First-principles data

compound; symmetry; case; functional; remark; binding energy of interstitial H to the vacancy (positive if they attract, without zero-point energy) [eV]; binding energy of interstitial H to the vacancy (positive if they attract, with zero-point energy from r2SCAN) [eV]
Ta4N5; I4/m; H trapped at a vacancy of N, the lowest of the inequivalent N sites, H next to 5 Ta; PBEsol on rescaled r2SCAN geometries; not checked against measurements; 1.34; 1.49